{"formula": "Bi2Sn2O7 (bismuth pyrostannate)", "sg": "C2/m", "case": "at 12 GPa", "xc": "GW (G₀W₀@r²SCAN)", "calculated bandgap [eV]": 2.79, "observed": "Bi2Sn2O7 (phase not stated) at ambient pressure: optical gap 2.75 eV (Tauc plot, hydrothermal powder, UV-vis diffuse reflectance)"}
{"formula": "Al3NP2", "sg": "P3m1", "xc": "r2SCAN meta-GGA", "remark": "without LO-TO splitting", "top zone-centre optical mode [1/cm]": 692}